1. 4H-carborundum, substitutional Au impurity at the Si site (Au_{Si}), 4H polytype, hexagonal (h) Si site, neutral, 3 unpaired electrons, 1e20 defects/cm³: PBEsol (partly with r2SCAN force constants) + T-matrix and Boltzmann transport (remark: the same calculation in r2SCAN missed its lab check; leaves out scattering by the defect's spin or reorientation; from a small supercell, whose images affect the defect strongly) in-plane (⊥ c) lattice thermal conductivity at room temperature 135 W/m·K, lattice contribution to the thermal conductivity in the c direction at room temperature 120 W/m·K
2. MgO (Fm-3m), As on O's site, charge +1, 2 unpaired electrons, no free-carrier scattering: HSE06 (partly with r2SCAN force constants) + T-matrix and Boltzmann transport (remark: the same calculation in r2SCAN missed its lab check on dopants that give free carriers; the defect's scattering is probably a little low; leaves out scattering by the defect's spin or reorientation) phonon thermal conductivity at room temperature and a defect density of 1 × 10¹⁷ cm⁻³ 54.8 W/m·K, lattice thermal conductivity κL (300 K, 1e18 defects/cm³) 54.3 W/m·K, κph (T = 300 K, n_def = 1 × 10¹⁹ cm⁻³) 50.5 W/m·K, κ_latt(300 K) at a defect concentration of 1×10²⁰ cm⁻³ 34.3 W/m·K, phonon thermal conductivity at room temperature and a defect density of 1 × 10²¹ cm⁻³ 13.8 W/m·K
3. wurtzite aluminium nitride (P63mc, #186), substitutional Pt impurity at the Al site (Pt_{Al}), charge -3, Pt relaxed off the site, no free-carrier scattering, 1e20 defects/cm³, averaged over directions: r2SCAN + T-matrix and Boltzmann transport (remark: this method missed its lab check on dopants that give free carriers; the defect's scattering is probably a little low) lattice contribution to thermal conductivity at room temperature including boundary scattering with Lb = 20 nm 23.9 W/m·K, lattice contribution to thermal conductivity at room temperature including boundary scattering with Lb = 100 nm 42.4 W/m·K, lattice contribution to thermal conductivity at room temperature including boundary scattering with Lb = 1000 nm 56.8 W/m·K
4. beta-Ga2O3 (C2/m), vacancy on O's site, threefold (two octahedral Ga neighbors) O site, charge +2, no free-carrier scattering, 1e20 defects/cm³, averaged over directions: HSE06 (partly with r2SCAN force constants) + T-matrix and Boltzmann transport (remark: the same calculation in r2SCAN missed its lab check on dopants that give free carriers; the defect's scattering is probably a little low; a lower structure may have been missed; this charge state may not be the stable one) lattice contribution to thermal conductivity at room temperature including boundary scattering with Lb = 20 nm 4.52 W/m·K, lattice contribution to thermal conductivity at room temperature including boundary scattering with Lb = 100 nm 6.56 W/m·K, lattice contribution to thermal conductivity at room temperature including boundary scattering with Lb = 1000 nm 9.40 W/m·K
5. alpha-Al2O3 (R-3c), Mg on Al's site, charge -1, no free-carrier scattering, 1e20 defects/cm³, averaged over directions: r2SCAN + T-matrix and Boltzmann transport (remark: this method missed its lab check on dopants that give free carriers) lattice thermal conductivity at room temperature with defect scattering from the mass difference only 39.5 W/m·K
6. ZnInGaO4 (IGZO) (R3m, #160), substitutional Mg impurity at the In site (Mg_{In}), ordered model, charge +1, no free-carrier scattering, 1e20 defects/cm³, averaged over directions: r2SCAN + T-matrix and Boltzmann transport (remark: this method missed its lab check on dopants that give free carriers; the defect's scattering is probably a little low; the real, disordered material conducts heat much less well) lattice thermal conductivity κL at room temperature including only the force-constant perturbation of the defect 18.9 W/m·K
7. cubic diamond (carbon), Si interstitial (Si_{i}), charge -1, 1 unpaired electron, no free-carrier scattering: PBEsol (partly with r2SCAN force constants) + T-matrix and Boltzmann transport (remark: the same calculation in r2SCAN missed its lab check on dopants that give free carriers; leaves out scattering by the defect's spin or reorientation; from a small supercell, whose images affect the defect strongly) phonon thermal conductivity at room temperature and a defect density of 1 × 10¹⁷ cm⁻³ 2290 W/m·K, lattice thermal conductivity κL (300 K, 1e18 defects/cm³) 2110 W/m·K, κph (T = 300 K, n_def = 1 × 10¹⁹ cm⁻³) 1390 W/m·K, κ_latt(300 K) at a defect concentration of 1×10²⁰ cm⁻³ 498 W/m·K
8. zinc-blende gallium monophosphide, substitutional H impurity at the P site (H_{P}), neutral, H relaxed off the site, like an interstitial beside a vacancy, 1e20 defects/cm³: r2SCAN + T-matrix and Boltzmann transport (remark: this method missed its lab check) lattice thermal conductivity at room temperature with defect scattering from the mass difference only 91.2 W/m·K, lattice thermal conductivity κL at room temperature including only the force-constant perturbation of the defect 30.4 W/m·K
9. cubic BAs (F-43m), Ti on B's site, neutral, 1 unpaired electron, Ti relaxed off the site, like an interstitial beside a vacancy: PBEsol (partly with r2SCAN force constants) + T-matrix and Boltzmann transport (remark: the same calculation in r2SCAN missed its lab check; leaves out scattering by the defect's spin or reorientation; rough, as its electronic state depends on the k-points; sensitive to a small gap between the defect's levels) phonon thermal conductivity at room temperature and a defect density of 1 × 10¹⁷ cm⁻³ 1200 W/m·K, lattice thermal conductivity κL (300 K, 1e18 defects/cm³) 864 W/m·K, κph (T = 300 K, n_def = 1 × 10¹⁹ cm⁻³) 282 W/m·K, κ_latt(300 K) at a defect concentration of 1×10²⁰ cm⁻³ 77.1 W/m·K
10. zinc-blende gallium monoarsenide (F-43m, #216), substitutional Cu impurity at the Ga site (Cu_{Ga}), charge -2, no free-carrier scattering, 1e20 defects/cm³: PBEsol (partly with r2SCAN force constants) + T-matrix and Boltzmann transport (remark: the same calculation in r2SCAN missed its lab check on dopants that give free carriers; the change in the bonds probably reaches beyond the atoms calculated) lattice thermal conductivity at room temperature with defect scattering from the mass difference only 35.8 W/m·K
11. beta-Si3N4 (P63/m), Y on Si's site, charge -1, no free-carrier scattering, 1e20 defects/cm³, averaged over directions: r2SCAN + T-matrix and Boltzmann transport (remark: this method missed its lab check on dopants that give free carriers; the defect's scattering is probably a little low; this method makes the pure crystal's conductivity far too high) lattice thermal conductivity κL at room temperature including only the force-constant perturbation of the defect 68.1 W/m·K
12. wurtzite zinc monoxide, oxygen vacancies, charge +2, no free-carrier scattering, averaged over directions: r2SCAN + T-matrix and Boltzmann transport (remark: this method missed its lab check on dopants that give free carriers; the defect's scattering is probably a little low; a lower structure may have been missed; this charge state may not be the stable one) phonon thermal conductivity at room temperature and a defect density of 1 × 10¹⁷ cm⁻³ 48.0 W/m·K, lattice thermal conductivity κL (300 K, 1e18 defects/cm³) 47.3 W/m·K, κph (T = 300 K, n_def = 1 × 10¹⁹ cm⁻³) 42.6 W/m·K, κ_latt(300 K) at a defect concentration of 1×10²⁰ cm⁻³ 27.4 W/m·K, phonon thermal conductivity at room temperature and a defect density of 1 × 10²¹ cm⁻³ 10.4 W/m·K